{"formula": "InSiO3", "sg": "P-31m, #162", "xc": "DD-RSH-CAM with spin-orbit coupling", "computed DD-RSH-CAM minimum direct gap minus fundamental gap [eV]": 0.19}
{"formula": "LaVN3", "sg": "P21/c, #14", "case": "temperature: 900, bands: hse06, carriers: electrons, doping: 19", "xc": "phonons at Γ and the response to a field (r2SCAN)", "static dielectric constant used in AMSET": 17.3, "effective polar optical phonon energy [meV]": 50}
{"formula": "MgMnSiO4", "sg": "Imma", "xc": "time-dependent r2SCAN", "main EELS peak energy (TDDFT) [eV]": 24.0}
{"formula": "cubic HfV2O7", "sg": "Pa-3, #205", "xc": "r2SCAN", "ΔE_f [eV/atom]": -2.92}